Simulation summary

r2SCAN predicts that Cl in an interstitial position (Clᵢ) in alpha-quartz GeO₂ (in the lowest form on its migration path) (remark: a rival form or path lies close; not checked against measurements) has a relaxation volume (charge -1, Fermi level at the valence band top) of 36.2 Å³ and a relaxation volume (charge -1, Fermi level at the conduction band bottom) of 29.5 Å³.